Within rVV10, NaSnGaF6 (space group No. 143) (remark: without LO-TO splitting) is found to have a top optical phonon of 486 cm-1.
Zr2VAl3 (space group R-3m) was studied in WC, where its density of states within about 0.2 eV of the Fermi level equals 1.016 states/eV per atom, its spin polarisation near the Fermi level equals -2.43 % and its largest spin moment on one atom equals 0.170 μB.